First-principles data

- BiAl2As [I-42d], point defect Mn_Al: the study of a defect in HSE06 (with r²SCAN's lattice and size correction) defect acceptor ionization energy E_A − E_V calculated with HSE06 0.30 eV, deepest defect level from the nearest band edge (HSE06) 0.30 eV
- ordered Mg0.5Cd0.5S [P-4m2], point defect Ag_Cd: the study of a defect in HSE06 (with r²SCAN's lattice and size correction) defect acceptor ionization energy E_A − E_V calculated with HSE06 0.90 eV, deepest defect level from the nearest band edge (HSE06) 0.90 eV
- BiB3O6 [C2], point defect Si_B: the study of a defect in HSE06 (with r²SCAN+rVV10's lattice and size correction) defect acceptor ionization energy E_A − E_V calculated with HSE06 4.78 eV, deepest defect level from the nearest band edge (HSE06) 0.79 eV, HSE06 depth of the Si donor level below the CBM 0.79 eV
- W2CuTmO8 [P2/c], point defect H_i: the study of a defect in HSE06 (with r²SCAN's lattice and size correction) (remark: 4f levels left out) defect acceptor ionization energy E_A − E_V calculated with HSE06 1.58 eV, deepest defect level from the nearest band edge (HSE06) 0.77 eV, E_C − E_D of interstitial hydrogen (HSE06) 0.77 eV, HSE06 defect formation energy of interstitial hydrogen in the +1 charge state (Fermi level at the VBM, H2 gas reservoir) 0.19 eV
- Cu2Al2Se3S [C2], Fe on Al's site: the study of a defect in HSE06 (with r²SCAN's lattice and size correction) defect acceptor ionization energy E_A − E_V calculated with HSE06 0.63 eV, deepest defect level from the nearest band edge (HSE06) 0.63 eV
- Al4SbAs3 [P-43m], Mn on Al's site: the study of a defect in HSE06 (in r²SCAN+rVV10's lattice) defect acceptor ionization energy E_A − E_V calculated with HSE06 0.47 eV, deepest defect level from the nearest band edge (HSE06) 0.47 eV
- ordered BeGe0.5Si0.5N2 [I-4], point defect v_N: the study of a defect in HSE06 (with r²SCAN's lattice and size correction) defect acceptor ionization energy E_A − E_V calculated with HSE06 4.46 eV, distance of the deepest anion-vacancy transition level from the closest band edge in HSE06 0.78 eV, E_C − E_D (HSE06) 0.78 eV
- ReTe2 [P-1], point defect Ru_Te: the study of a defect in HSE06 (with r²SCAN+rVV10's lattice and size correction) defect acceptor ionization energy E_A − E_V calculated with HSE06 0.77 eV, deepest defect level from the nearest band edge (HSE06) 0.09 eV
- CdAg2SiSe3S [Cm], point defect N_Se: the study of a defect in HSE06 (with r²SCAN+rVV10's lattice and size correction) defect acceptor ionization energy E_A − E_V calculated with HSE06 0.24 eV, deepest defect level from the nearest band edge (HSE06) 0.24 eV
- 2H-WSe2 [P63/mmc], Li on W's site: the study of a defect in HSE06 (with r²SCAN+rVV10's lattice and size correction) defect acceptor ionization energy E_A − E_V calculated with HSE06 0.48 eV, deepest defect level from the nearest band edge (HSE06) 0.53 eV
- ordered W0.75Mo0.25Se2 [P-6m2], vanadium-for-Mo substitution: the study of a defect in HSE06 (with r²SCAN+rVV10's lattice and size correction) defect acceptor ionization energy E_A − E_V calculated with HSE06 0.17 eV, deepest defect level from the nearest band edge (HSE06) 0.17 eV